Calculated properties

Within RPBE//r2SCAN+rVV10, the ligand transfer F* + Al(CH3)3 → CH3* + AlF(CH3)2, which hands CH3 to a top Si atom (originally bonded to 3 O and 1 F) on α-cristobalite SiO2(101) with 4.9 × 10¹⁴ F atoms per cm² (1.63 nm² surface cell) (remark: r2SCAN+rVV10 missed its lab check on barriers; a higher saddle may lie on the way) is found to have an E_a from the adsorbed state of 0.79 eV, a transition-state energy relative to the separated reactants of 0.96 eV, a transition-state energy relative to the adsorbed products of 1.48 eV and an overall activation barrier including product desorption (maximum energy increase from any state to a subsequent one) of 0.96 eV.

Within RPBE//r2SCAN+rVV10, the etch step *HfF4 + HCl(g) → *HfF4-Cl + H (on 1 O) (HCl splitting its H-Cl bond) on amorphous HfO2 with 6.7 F per nm² (at a site where one Hf atom starts bonded to O at 1.96, O at 2.03, O at 2.03, F at 2.16, F at 2.18, F at 2.25, F at 2.43 Å, 1.19 nm² cell) (remark: not checked against measurements; a barrierless path may exist; a higher saddle may lie on the way; one patch of a glass that a learned potential made; one site of one small amorphous model; the saddle covers only a later part of the step; the saddle may be that of another motion; the surface is metastable, as it has a lower form) is found to have an activation energy referenced to the starting configuration of the path of 0.15 eV and a transition-state energy relative to the separated reactants of -0.01 eV.